First-principles data

At the harmonic transition-state theory on r²SCAN+rVV10//rev-vdW-DF2 level, the reaction Ti(cyclo[CCHCHCHCH])* → Ti* + cyclo[CCHCHCHCH]* on Si-terminated C54-TiSi2(111) (remark: the same calculation in rev-vdW-DF2 missed its lab check on barriers; the surface itself rearranges) shows a log10(k_rev/s⁻¹) at 300 °C, per site at unit coverages of 6.1.

According to harmonic transition-state theory on RPBE//rev-vdW-DF2, bond scission in Mo(NH₃)(CO)₃* to give Mo(CO)₃* and NH₃* on a β-Mo₂N(001) slab terminated by Mo and N atoms (remark: the program warned about an electronic state) has a log10(k_rev/s⁻¹) at 300 °C, per site at unit coverages of 10.2.